| formula | space group | system | functional | remark | result |
|---|---|---|---|---|---|
| amorphous Ta2O5 with 4.7 OH groups/nm² | - | surface O atom (bonded to 2 Ta, and to Ti of the adsorbate; 2.6 Å below the adsorbate-free surface's top heavy atom) beside the adsorbed product of the step O-H* + Ti(NMe2)4 → O-Ti(NMe2)3* + HNMe2, at a coverage of 0.79/nm² | HSE06 ΔSCF on r2SCAN+rVV10 geometries | its lab check passed, but had no case like this; one small patch, and a learned potential made the glass; the surface is metastable, as it has a lower form; the product may have lower forms | O 1s core-electron binding energy (CEBE) from the adsorbate-free substrate's vacuum level on a scale anchored to one measured line 535.42 eV; O 1s CLS relative to the substrate component 0.10 eV |
| N interstitial at the (131) twin boundary of C54-type TiSi2 | - | one solute atom per 0.73 nm², Miller indices for the setting with short a, intermediate b and long c | r2SCAN | not checked against measurements | E_seg,min (bulk interstitial reference in TiSi2, negative = bound) -1.00 eV |
| amorphous SiO2 with 4.1 OH groups/nm² | - | C atom (in C4H12N2Zr; bonded to 3 H and N; one of 4 alike) of the adsorbed product of the step O-H* + O-Zr(NMe2)3* → (O)2Zr(NMe2)2* + HNMe2 (earlier: Zr(NMe2)4 binds at O-H and loses NMe2 as HNMe2), at a coverage of 0.69/nm² | PBEsol ΔSCF on r2SCAN+rVV10 geometries | not checked against measurements; one small patch, and a learned potential made the glass; the surface is metastable, as it has a lower form; the product may have lower forms | C 1s binding energy shift with respect to C bound to 3 H and one N in gas-phase TDMAZr 0.17 eV |
| aqueous conversion of [Cd(HO2)(H2O)5]⁺ (octahedral, singlet, ligand bound by 1 O, protonated at O) to [Cd(H2O2)(OH)(H2O)4]⁺ (octahedral, singlet, ligand bound by 1 OH, protonated at O and coordinated O) | - | balanced by liquid water; ligand, in any protonation state: peroxide | r2SCAN-D4/SMD//B3LYP-D4 with no outer waters | not checked against measurements; a structure keeps a stray imaginary mode | standard-state Gibbs free energy change (25 °C) -3.0 kJ mol⁻¹ |
| reaction Co(CH3NC(CH3)NCH2)(Me-amd)* → Co(Me-amd)* + CH3NC(CH3)NCH2* on Co(0001) | - | Me-amd: N,N'-dimethylacetamidinate | RPBE//rev-vdW-DF2 | this method puts whole depositions too far uphill | ΔrE for separately adsorbed species -0.83 eV |
| amorphous In-Ga-Zn oxide (In:Ga:Zn = 2:1:1) | - | O atom (neighbours Ga at 1.87 Å (which has 4 O), Zn at 1.96 Å (4 O), In at 2.20 Å (5 O); H at 2.24 Å; 2.24 Å from the defect) at an O vacancy holding two H (charge +1; as two H on metals; the missing O was bonded to 1 In, 1 Ga and 1 Zn; nearest metals Zn at 1.7 Å, Ga at 2.0 Å, In at 2.3 Å, Ga at 2.8 Å and Zn at 3.6 Å) | HSE06 on r2SCAN geometries | a learned potential made the glass; the structure isn't a minimum in HSE06; this form is never the stable one in HSE06 | Fermi contact coupling A_iso of ¹⁷O -22.3 MHz; smallest-magnitude ¹⁷O A-tensor principal component -4.1 MHz; ¹⁷O HFC tensor principal value of intermediate magnitude -4.4 MHz; largest-magnitude principal value of the ¹⁷O hyperfine tensor -58.5 MHz |
| amorphous In-Ga-Zn-O (In:Ga:Zn = 4:1:1) | - | O atom (bonded to 2 In and 2 Zn; 3.13 Å from the defect) at an O vacancy (charge 0; the missing O was bonded to 3 In and 1 Zn; nearest metals In at 1.7 Å, In at 2.1 Å, Zn at 2.3 Å, In at 2.4 Å and Zn at 3.3 Å) | r2SCAN | not checked against measurements; a learned potential made the glass; it may ionize in a larger cell; with the core hole its sign may differ | O 1s binding energy shift without final-state effects, relative to the O average in the defect-free film -0.26 eV; initial-state O 1s core-level binding energy shift relative to the same atom in the defect-free structure 0.18 eV |
| 4H-SiC | P63mc, #186 | Re_Si center, k configuration on the Si sublattice, M(q = +2) = 1 μ_B, M(q = +1) = 2 μ_B | r2SCAN | one charge would lose its carrier to a band; such values missed their lab check | Franck–Condon shift dFC in charge state +2, from the geometry of charge state +1 0.29 eV; Huang–Rhys factor on the q = +2 potential energy surface, starting from the q = +1 structure 3.4; ħΩ (charge +2, +2/+1 configuration coordinate) 76 meV; Franck–Condon shift dFC in charge state +1, from the geometry of charge state +2 0.30 eV; Huang–Rhys factor on the q = +1 potential energy surface, starting from the q = +2 structure 3.4; ħΩ (charge +1, +2/+1 configuration coordinate) 78 meV |
| gas-phase dissociative ionization e⁻ + AlPhCl → AlPh + Cl⁺ + 2 e⁻ | - | - | ωB97M-V//ωB97X-D3(BJ) | not checked against measurements | 0 K thermochemical threshold energy 16.48 eV |
| a-In2O3 | - | In atom (neighbours O at 2.06, 2.11, 2.14 and 2.17 Å; H at 1.88 Å; nearest metal In at 3.17 Å; 1.88 Å from the defect) at an O vacancy holding two H (charge +2; as one H on metal and a hydroxyl; the missing O was bonded to 4 In; nearest metals In at 2.1 Å, In at 2.5 Å, In at 2.8 Å, In at 2.9 Å and In at 3.5 Å) | HSE06 ΔSCF on r2SCAN geometries | not checked against measurements; a learned potential made the glass; without the cell's charged background, about 0.2 eV higher per unit of positive charge | EB(In 3d) − ⟨EB(In 3d, defect-free film)⟩ 0.35 eV |
| intermediate of the gas-phase ligand exchange Ir(C2H4)2Cp + AlH3 → IrH(C2H4)2 + AlH2Cp | - | singlet spin state, old bonds retained alongside the new | r2SCAN-D4//ωB97X-D3(BJ) | not checked against measurements | H_rel (298 K, separated reactants as zero) -91.6 kJ mol⁻¹ |
| V2GaC | P63/mmc, #194 | after r2SCAN structural relaxation | HSE06 + Boltzmann transport with a constant mean free path | not checked against measurements | transverse ordinary magnetoresistance Δρ/ρ0 (three-axis mean, B × mean free path = 100 T·nm) 0.97 %; transverse ordinary magnetoresistance Δρ/ρ0 (three-axis mean, B × mean free path = 1000 T·nm) 25 %; orbital Δρ/ρ (B ∥ I, three-axis average, Bℓ = 100 T nm) 0.41 %; orbital Δρ/ρ (B ∥ I, three-axis average, Bℓ = 1000 T nm) 11 % |
| gas-phase reaction [Zn(OMe)2]2 → 2 Zn(OMe)2 | - | - | CCSD(T)//PBE0-D3(BJ) | not checked against measurements | dissociation enthalpy at 298 K 185.7 kJ mol⁻¹ |
| Si0.5Ge0.5(100)-(2×1), with one H on each dimer atom | - | etch step (*Ge)2GeH2 + H(g) → (*Ge)GeH3 + *Ge• (H• breaking the Ge-Ge back bond; once the site has reacted with 1 H2), 1.22 nm² cell | HSE06-D3(BJ)//r2SCAN+rVV10 with a ωB97M-V cluster correction | not checked against measurements; one random arrangement of the alloy | reaction energy relative to the separated reactants -1.12 eV |
| Al bearing 3 CH3CH(CH2)CH3 ligands, adsorbed on the mixed Al–Co-terminated (110) facet of CoAl | - | - | rev-vdW-DF2 | some starts fell apart, so it may be short-lived | ZPE change on adsorption -0.12 eV; total net Bader charge summed over the adsorbate atoms -0.08 e; ΔΦ upon adsorption (1 adsorbate per 1.6 nm²) -0.50 eV; wavenumber of the stiffest harmonic adsorbate mode 3012 1/cm |
| ordered In0.125Al0.875N | Cm, #8 | Sn_In center, ordered alloy | DD-RSH-CAM | - | d_min(Sn–N), q = +1 2.01 Å; displacement of Sn from the lattice site in charge state +1 0.01 Å; d_min(Sn–N), q = -1 2.11 Å; displacement of Sn from the lattice site in charge state -1 0.07 Å |
| W (110), bare | - | reaction HBpin → C6H12BO2* + H* (by C-H scission; HBpin = pinacolborane), slab cell with a surface area of 1.13 nm² | RPBE//r2SCAN+rVV10 | r2SCAN+rVV10 missed its lab check on barriers | activation barrier relative to the adsorbed state 0.83 eV; apparent barrier (transition state vs. separated reactants) 0.44 eV |
| reactant adduct in the vapor-phase protolysis step IrCl3 + CH3OH → Ir(CH3O)Cl2 + HCl | - | triplet state | ωB97X-D3(BJ) | - | Ir-Cl internuclear distance for the bond broken in going from reactants to products 2.26 Å; MBO(Ir–Cl) for the bond broken during the reaction 0.90; H-O internuclear distance for the bond broken in going from reactants to products 0.97 Å; MBO(H–O) for the bond broken during the reaction 0.92; d(Ir–O) for the bond formed by the reaction 2.07 Å; Ir-O Mayer bond order (bond formed by the reaction) 0.42 |
| amorphous Si3N4 film surface with NH2 and NH site densities of 4.3 and 4.3 nm⁻², respectively | - | reaction CH3O3S* + H* → MeSO3H at a full inhibitor layer of methanesulfonic acid (bound by MeSO3H + NH2* → CH3SO3* + NH3; 3.4 per nm²), slab cell with a surface area of 1.16 nm² | transition-state theory on HSE06-D3(BJ)//r2SCAN+rVV10 | r2SCAN+rVV10 missed its lab check on layers' densities and losses; its edge-sharing tetrahedra may be unusually reactive; one patch of a glass that a learned potential made; the slab has a lower form | Ea for desorption of the gaseous product (Arrhenius, 250 °C) 1.14 eV; log10 of the desorption rate constant of the gaseous product in s⁻¹ at 250 °C 6.3 |
| tetragonal (P42/nmc) ZrO2 with Ce on 9.38% of the cation sites | - | stress-free, one quasi-random Zr29Ce3O64 cell | r2SCAN+rVV10 | - | short lattice constant of the pseudocubic cell 5.114 Å; intermediate pseudocubic lattice parameter 5.119 Å; longest pseudocubic lattice constant 5.220 Å |
| ZrO2 (polar orthorhombic, Pca2_1) co-doped with Y on 6.25% and Ce on 3.12% of cation sites, with charge-compensating vacancies on 1.56% of the O sublattice | - | stress-free, Zr29Y2CeO63 SQS supercell, one configuration | r2SCAN+rVV10 | - | density 5.983 g cm⁻³; effective polar-mode frequency 293 1/cm |
| BCl⁺ + OH dissociation channel of isolated BCl(OH)⁺ | - | - | ωB97M-V//ωB97X-D3(BJ) | not checked against measurements | ΔE_diss(0 K) 7.54 eV |
| Si | - | (Va_Si–Bi_Si) defect complex, spin magnetic moments of 1 and 2 μB in charge states 0 and -1, respectively | HISS | the spin is unsure; may be a broken-symmetry spin state; such barriers missed their lab check, and real ones can be far lower | classical barrier to electron trapping by the defect in charge state 0, from configuration-coordinate curves 0.17 eV; ΔEb for e⁻ capture (Marcus), initial charge state 0 0.08 eV; activation barrier for capture of a hole at charge -1, Marcus model 1.75 eV |
| AlN(0001) with a mixed 3:1 NH2:NH3 termination, one group on every top Al atom | - | reaction N-H* + MoO2Cl2 → N-MoOCl2(OH)*, surface cell area 1.00 nm², p = 10 Pa | transition-state theory on optB88-vdW//r2SCAN+rVV10 | r2SCAN+rVV10 missed its lab check on sticking probabilities; a higher saddle may lie on the way; includes a surface proton's move; other bonds change too; the polar slab has an unscreened field; the product can fall back, so it assumes a further step that takes 1 s; with estimated vibrations | common logarithm of the net per-site reaction rate in s⁻¹ at 150 °C, competition from other reactions ignored -3.8; common logarithm of the net per-site reaction rate in s⁻¹ at 250 °C, competition from other reactions ignored -5.9; common logarithm of the net per-site reaction rate in s⁻¹ at 350 °C, competition from other reactions ignored -7.4; common logarithm of the net per-site reaction rate in s⁻¹ at 450 °C, competition from other reactions ignored -8.4 |